1. Heusler Rh2MnGe (Fm-3m): r²SCAN frequency of the highest phonon mode 267 1/cm, average phonon frequency 175 1/cm, first-moment Debye temperature 335 K, largest gap in the phonon spectrum 39 1/cm, vibrational energy at 0 K 32.5 meV atom⁻¹, specific heat capacity at constant volume cV (T = 298 K) 0.281 kJ/(kg K)
2. NiGe₂ (Cmce): r²SCAN frequency of the highest phonon mode 260 1/cm, average phonon frequency 160 1/cm, first-moment Debye temperature 306 K, largest gap in the phonon spectrum 8 1/cm, vibrational energy at 0 K 29.7 meV atom⁻¹, specific heat capacity at constant volume cV (T = 298 K) 0.348 kJ/(kg K)
3. β-MnSe: r²SCAN frequency of the highest phonon mode 255 1/cm, average phonon frequency 151 1/cm, first-moment Debye temperature 289 K, largest gap in the phonon spectrum 19 1/cm, vibrational energy at 0 K 28.0 meV atom⁻¹, specific heat capacity at constant volume cV (T = 298 K) 0.353 kJ/(kg K); vs observed: MnSe (cubic, Fm-3m): Debye temperature = 360 K
4. LiZrNiGa (F-43m): r²SCAN frequency of the highest phonon mode 450 1/cm, highest LO phonon frequency at Γ 444 1/cm, average phonon frequency 236 1/cm, first-moment Debye temperature 453 K, largest gap in the phonon spectrum 184 1/cm, vibrational energy at 0 K 43.9 meV atom⁻¹